compound	symmetry	method	theoretical E_onset − E_g [eV]	photon energy at which the direct absorption coefficient reaches 10 μm⁻¹ [eV]	coefficient of direct absorption for 589 nm light [per μm]	photovoltaic efficiency limit of a 0.5 μm film from direct optical transitions [%]
Ba3Zr2S7	#65	r2SCAN+rVV10 shifted to the HSE06 gap	0.93	2.37	1.5	15.6
Ag2SbBS4	#31	r2SCAN shifted to the HSE06 gap	0.21	2.60	0.71	17.9